Calculated properties

Formula	Case	Theory	Remark	Result
individual Y atom on a free-standing 1H-WS2 monolayer in which O occupies one S site of the upper S plane	at the saddle point for penetration through the sheet	r2SCAN+rVV10	-	height above the mid-plane of the sheet 0.78 Å; Bader charge of Y 1.69 e; m_Hirshfeld(Y) 0.18 μB; net magnetic moment (spin) 1 μB; minimum Y–O distance 2.01 Å; minimum Y–W distance 2.55 Å
one vanadium atom on an unsupported GaSe monolayer with one selenium vacancy on the upper side	at its adsorption site for approach from above	r2SCAN+rVV10	this method missed its lab check	height above the mid-plane of the sheet 2.71 Å
one Ta atom on a free-standing 1H-MoSe2 sheet with a MoSe3 vacancy complex cut from the top side, three Se neighbours of the missing Mo being absent	at its adsorption site for approach from above	r2SCAN+rVV10	this method missed its lab check	height above the mid-plane of the sheet 0.23 Å
individual Sn atom on a free-standing 1H-MoSe2 monolayer in which O occupies one Se site of the upper Se plane	at its adsorption site for approach from above	r2SCAN+rVV10	this method missed its lab check	height above the mid-plane of the sheet 3.30 Å